Computed values

With transition-state theory on r2SCAN+rVV10, we obtain for the etch step (*O)Si(OH)3 + H2O(g) → *OH + Si(OH)4(g) (H2O breaking the last Si-O back bond, with a neighbouring group of the surface as the proton's relay; once the site has reacted with 2 H2O) on amorphous SiO2 with 4.1 OH per nm² (at the Si that starts bonded to O at 1.62, O at 1.63, O at 1.63 and O at 1.63 Å, whose 1.63 Å bond breaks, 1.45 nm² cell) (remark: this method missed its lab check on barriers; one patch of a glass that a learned potential made; one site of one small amorphous model; the surface is metastable, as it has a lower form) a log10 reaction rate (s⁻¹ per free site, from gas, 1 Torr, 250 °C) of -8.1, a log10 reaction rate (s⁻¹ per free site, from gas, 1 Torr, 600 °C) of -4.7, a log10(k/s⁻¹) for barrier crossing from the adsorbed state at 25 °C of -15.4, a log10(k/s⁻¹) for barrier crossing from the adsorbed state at 250 °C of -4.1 and a log10(k/s⁻¹) for barrier crossing from the adsorbed state at 600 °C of 1.8.
Calculations on N on a lattice site in Si-I (in its lowest form at each charge) with DFT-r2SCAN yield a lowest eigenvalue of the elastic dipole tensor in charge state -1, with the Fermi level at the VBM (positive for lattice expansion) of -19.8 eV, a middle eigenvalue of the elastic dipole tensor, charge state -1, E<sub>F</sub> at the valence band maximum (positive for lattice expansion) of -19.8 eV and a largest principal value of the elastic dipole tensor in charge state -1 with the Fermi level at the VBM (positive for lattice expansion) of 0.9 eV.
Calculations on the aqueous half-reaction [Cu(C3H2O4)2(H2O)]²⁻ + e⁻ ⇌ [Cu(C3H2O4)2(H2O)]³⁻ (ligand, in any protonation state: malonate) with PBE0-D3(BJ)/SMD//B3LYP-D4 with no outer waters and a literature proton hydration energy (remark: the same calculation in ωB97M-V/SMD missed its lab check; the method's mean absolute error on like measurements is 0.38 V) yield a standard-state reduction potential referenced to SHE of -0.68 V.
Calculations on a parallel bilayer of PtS2 on H-MoTe2 midway between AbA BcA and AbA CaB stacking (sites lettered from the bottom, anions in capitals, strained to a common lattice) with r2SCAN+rVV10 (remark: not checked against measurements) yield an energy with respect to AbA BcA stacking of 29.99 meV per unit cell, an interlayer separation measured between the facing planes of atoms of 3.359 Å and an electrostatic potential offset between vacuum plateaus (top minus bottom) of -251.5 mV.